Relaxed structures from a DFT study of a C dangling bond (backed by three Si) near the interface of SiO2 on the polar faces of 4H-SiC

They can include metastable forms and reference structures, such as a clean host or a free molecule. Learned potentials proposed many of the starting structures, and made any amorphous part.

A reaction's end (C91FH9O63Si120), relaxed in HSE06:
284
Lattice="11.0972 0 0 -0.4268 11.089 0 -0.8096 0.6209 25.9901" pbc="T T T"
C 4.055 4.631 0.514
C 3.161 7.612 0.644
C 4.94 1.631 0.657
C 0.96 5.304 0.742
C 6.151 6.858 0.715
C 8.267 9.028 0.713
C 10.849 0.113 0.773
C 7.961 1.046 0.755
C 1.883 2.389 0.806
C 10.016 3.045 0.801
C 7.029 3.887 0.795
C 9.178 6.065 0.816
C 0.178 8.289 0.817
C 5.301 9.812 0.789
C 2.318 10.557 0.768
Si 2.745 5.845 1.189
Si 3.652 2.902 1.256
Si 5.733 5.127 1.304
Si 4.87 8.081 1.341
Si 7.03 10.324 1.282
Si 1.453 0.636 1.406
Si 6.597 2.173 1.372
Si 0.585 3.597 1.427
Si 8.735 4.316 1.401
Si 7.848 7.319 1.361
Si 1.892 8.813 1.353
Si 9.976 9.498 1.385
Si 4.034 11.041 1.37
Si 9.633 1.362 1.513
Si -0.233 6.587 1.452
C 2.747 5.839 3.137
C 3.616 2.894 3.176
C 5.723 5.109 3.205
C 7.871 7.318 3.242
C 4.873 8.07 3.224
C 1.902 8.803 3.241
C 7.03 10.311 3.2
C 4.033 11.034 3.249
C 1.467 0.667 3.277
C 9.601 1.386 3.346
C 6.59 2.15 3.253
C 0.615 3.61 3.291
C 8.733 4.354 3.273
C -0.228 6.572 3.303
C 9.996 9.521 3.267
Si 2.34 4.126 3.836
Si 4.445 6.34 3.831
Si 6.588 8.57 3.841
Si 6.168 0.426 3.87
Si 3.185 1.174 3.867
Si 0.206 1.893 3.935
Si 8.296 2.631 3.9
Si 5.308 3.386 3.855
Si 10.438 4.847 3.908
Si 7.434 5.593 3.861
Si 1.493 7.07 3.859
Si 9.576 7.804 3.896
Si 3.604 9.305 3.871
Si 0.614 10.021 3.89
Si 8.722 10.748 3.907
C 2.343 4.124 5.742
C 4.451 6.343 5.732
C 6.587 8.565 5.739
C 6.168 0.415 5.76
C 3.183 1.171 5.766
C 0.2 1.895 5.804
C 8.295 2.631 5.778
C 5.31 3.38 5.751
C 10.44 4.849 5.781
C 7.439 5.595 5.75
C 1.492 7.072 5.752
C 9.582 7.807 5.776
C 3.605 9.303 5.764
C 0.619 10.028 5.781
C 8.722 10.753 5.785
Si 1.481 0.667 6.41
Si 9.577 1.393 6.391
Si 6.584 2.136 6.382
Si 3.612 2.891 6.393
Si 0.639 3.628 6.387
Si 8.725 4.36 6.379
Si 5.727 5.111 6.365
Si 2.761 5.844 6.388
Si -0.218 6.579 6.376
Si 7.862 7.327 6.365
Si 4.883 8.066 6.374
Si 1.906 8.797 6.394
Si 10.008 9.531 6.404
Si 7.013 10.276 6.4
Si 4.036 11.024 6.395
C 5.725 5.113 8.245
C -0.212 6.583 8.249
C 7.861 7.334 8.239
C 1.479 0.671 8.295
C 9.576 1.391 8.26
C 6.58 2.127 8.262
C 3.613 2.886 8.288
C 0.645 3.629 8.261
C 8.73 4.358 8.253
C 2.759 5.843 8.282
C 4.886 8.065 8.267
C 1.907 8.798 8.281
C 10.011 9.536 8.285
C 7.013 10.281 8.289
C 4.034 11.022 8.289
Si 6.991 3.859 8.837
Si 9.162 6.117 8.826
Si 7.874 0.919 8.918
Si 4.882 1.653 8.942
Si 1.91 2.402 8.927
Si 10.04 3.106 8.851
Si 4.033 4.609 8.919
Si 1.053 5.348 8.913
Si 6.164 6.833 8.889
Si 3.189 7.567 8.918
Si 0.198 8.302 8.904
Si 8.296 9.047 8.905
Si 5.308 9.785 8.924
Si 2.332 10.524 8.918
Si -0.664 11.267 8.911
C 10.053 3.094 10.709
C 6.983 3.849 10.684
C 9.163 6.123 10.672
C 7.879 0.924 10.825
C 1.909 2.411 10.829
C 4.039 4.61 10.822
C 1.052 5.344 10.819
C 6.166 6.832 10.783
C 3.194 7.569 10.82
C 0.195 8.296 10.791
C 8.295 9.047 10.797
C 5.31 9.786 10.825
C 2.328 10.526 10.803
C -0.668 11.276 10.799
C 4.88 1.652 10.867
Si 8.733 4.356 11.09
Si 1.473 0.677 11.407
Si 6.607 2.166 11.45
Si 5.772 5.094 11.386
Si -0.257 6.562 11.396
Si 7.883 7.3 11.387
Si 1.898 8.801 11.418
Si 10.014 9.544 11.394
Si 7.02 10.281 11.44
Si 9.587 1.427 11.454
Si 3.602 2.902 11.5
Si 0.604 3.623 11.456
Si 2.765 5.845 11.452
Si 4.902 8.062 11.463
Si 4.023 11 11.48
C 8.741 4.339 12.813
C 1.477 0.679 13.262
C 5.82 5.082 13.263
C -0.284 6.532 13.294
C 7.902 7.269 13.28
C 1.88 8.797 13.291
C 10.018 9.559 13.261
C 7.021 10.282 13.326
C 9.584 1.454 13.427
C 6.623 2.179 13.378
C 0.564 3.627 13.405
C 2.786 5.861 13.354
C 4.921 8.057 13.401
C 4.021 10.982 13.4
C 3.584 2.923 13.458
Si 10.195 4.793 13.841
Si 7.64 5.437 13.788
Si 9.597 7.815 13.842
Si 8.357 2.883 13.871
Si 4.558 6.3 13.916
Si 1.422 7.072 13.891
Si 0.619 10.047 13.88
Si 8.73 10.776 13.926
Si 6.17 0.432 13.964
Si 3.162 1.148 13.959
Si 0.226 1.874 13.989
Si 5.351 3.416 13.955
Si 2.248 4.198 14.035
Si 6.666 8.527 13.958
Si 3.559 9.218 14.028
C 8.721 4.407 15.129
H 1.261 7.145 15.338
O 4.802 6.164 15.542
O 9.541 7.944 15.471
O 0.67 10.215 15.523
O 6.061 0.453 15.579
O 2.952 1.028 15.588
O 0.429 1.659 15.648
O 5.519 3.631 15.583
O 1.992 4.489 15.648
O 6.996 8.563 15.587
O 3.336 8.948 15.646
O 8.738 10.514 15.554
Si 8.491 9.005 16.121
Si 1.528 0.544 16.215
H 8.704 4.448 16.214
Si 5.19 4.915 16.509
Si 6.215 0.763 17.143
H 10.394 1.781 17.073
Si 2.407 5.145 17.077
O 2.461 6.757 17.065
Si 3.082 8.255 17.103
O 7.443 1.791 17.319
O 3.881 4.569 17.387
O 6.269 5.282 17.645
O 4.88 1.472 17.741
O 8.758 8.951 17.686
O 4.529 8.211 17.804
O 1.221 11.49 17.814
O 10.012 1.558 17.93
O 6.066 10.421 17.86
O 2.067 9.091 18.044
O 1.512 4.619 18.311
Si 8.604 2.164 18.379
O 8.707 3.784 18.517
Si 5.582 9.087 18.642
O 8.939 6.482 18.699
Si 8.392 7.992 18.929
Si 1.481 10.313 18.926
O 6.782 8.083 19.033
Si 4.537 2.231 19.135
Si 5.862 5.05 19.238
O 2.975 2.618 19.262
O 5.463 3.5 19.408
Si 8.679 5.083 19.486
Si 1.878 3.735 19.632
H 4.812 5.952 19.699
O 0.081 10.013 19.661
O 8.178 1.45 19.766
O 4.894 9.576 20.004
O 0.503 3.058 20.139
O 7.201 5.244 20.125
O 2.532 10.646 20.132
O 4.947 1.182 20.283
O 9.056 8.592 20.256
O 9.758 4.873 20.659
Si 4.069 10.779 20.67
Si -0.998 9.684 20.817
O 2.438 4.666 20.863
Si 8.686 1.162 21.266
Si -0.521 3.616 21.273
O 9.253 10.972 21.304
H 1.584 1.003 21.573
O 9.55 2.463 21.708
O 1.047 6.693 21.759
O -0.243 9.004 22.078
O 7.365 0.93 22.191
H 1.18 1.122 22.183
Si 1.657 5.245 22.168
O 4.518 10.708 22.226
O 0.416 4.216 22.467
Si 0.184 7.619 22.766
Si 5.645 11.541 23.06
O 9.958 6.78 23.219
O 2.542 5.503 23.497
O 5.291 1.61 23.839
O 8.835 4.453 24.132
O 1.13 7.883 24.058
O 4.096 3.69 24.239
O 2.721 1.492 24.347
O 9.676 1.983 24.297
O 5.077 5.977 24.335
O 3.919 8.155 24.292
O 6.66 8.245 24.302
O 6.18 10.656 24.291
O 2.352 10.07 24.352
O 8.725 10.341 24.367
O 0.002 11.259 24.356
Si 9.578 5.877 24.496
Si 3.67 5.165 24.611
Si 4.113 2.192 24.753
Si 5.31 7.501 24.838
Si 2.422 8.526 24.782
Si 7.312 9.665 24.847
Si 1.509 11.304 24.911
Si 9.627 11.618 24.897
Si 8.792 3.108 25.063
O -0.118 5.71 25.324
O 7.429 2.157 25.378
F 0.928 3.057 25.382
O 8.525 6.753 25.372
H 6.248 4.491 25.692
H -0.652 8.86 25.713
H 4.461 10.442 25.686
